DFT results

At the GGA-PBE level, substitutional Nb on the Ta site (Nb_Ta) in TaRe (Cmmm) (1-in-16 replacement) (remark: doubtful: it includes the strain energy of another functional's geometry) shows a ΔE_sub of 0.09 eV.